Task: estimate the Boltzmann equation in r2SCAN result for orthorhombic Ba1 Mg2 O3 (space group Immm).
Answer: coherence fraction κC/(κP + κC) at 300 K from r2SCAN BTE calculations 4.06 %, lattice thermal conductivity anisotropy ratio κ_max/κ_min at 300 K (BTE, r2SCAN) 1.41, 300 K lattice thermal conductivity (LTC) in the lowest-κ direction from r2SCAN Boltzmann transport calculations 7.90 W/m·K, average frequency-normalised phonon broadening at 300 K at the r2SCAN level 1.8 % and Tr(κL)/3 (r2SCAN, T = 300 K) 9.53 W/m·K

Q: What does HSE06 hybrid DFT give for hexagonal As1 Ba3 P2 (space group P-62m)?
A: The calculated electronic band gap is 1.27 eV.

Task: estimate the r2SCAN meta-GGA result for trigonal Ba3 N2 O12 Si6(0001) surface (space group P-3) (remark: may be polar).
Answer: surface energy 1.34 J m⁻²

Task: estimate the Boltzmann equation in PET-MAD, on a structure that the potential relaxed and DFT didn't result for orthorhombic Ca2 O4 Zr1 (space group Pbam) (temperature: 300).
Answer: MLIP-BTE ⟨κ_lat⟩ at 300 K 7.94 W/m·K, phonon thermal conductivity in the direction of highest conductivity at 300 K from Boltzmann transport calculations with an ML potential 12.17 W/m·K, κL along the lowest-κ direction at 300 K (MLIP, BTE) 5.39 W/m·K, lattice thermal conductivity anisotropy ratio κ_max/κ_min at 300 K (BTE, machine-learned potential) 2.26, average isotopically pure lattice thermal conductivity at 300 K (BTE, machine-learning potential) 8.02 W/m·K and mean frequency-normalised phonon linewidth at 300 K from MLIP-based Boltzmann transport 2.26 %